Compound; System; Theory; Remark; Minimum Ti–Si bond length [Å]; Longest Ti–Si bond [Å]; r(Ti_surf–Cl_ads) [Å]
clean (001) face of TiSi₂ in the C54 structure; "surface Ti atom (bonded to 8 Si, and to Cl of the adsorbate; 0.1 Å above the adsorbate-free surface's top heavy atom; one of 2 alike) beside reacted SiCl2 (split into Si (on Si and Ti) and 2 × Cl (on Ti)), coverage 0.64 per nm²"; r2SCAN+rVV10; "the thin slab distorts; the surface is metastable, as it has a lower form; other products may be lower"; 2.65; 2.82; 2.26